DFT results

- MgAg2SnSe4 (P-42m), uniaxial strain ∥ [001]: +3%, transverse dimensions constant: DFT (PBEsol) average DOS within approximately ±0.2 eV of the Fermi level 0.118 states/eV per atom, total energy per atom referenced to zero strain 4.634 meV per atom, uniaxial stress (tension positive) 1.824 GPa
- SrRu3Ga2 (P6/mmm): SCAN+rVV10 average DOS within approximately ±0.2 eV of the Fermi level 0.588 states/eV per atom, spin polarisation near the Fermi level -32.57 %, max. atomic spin moment m_s 0.942 μB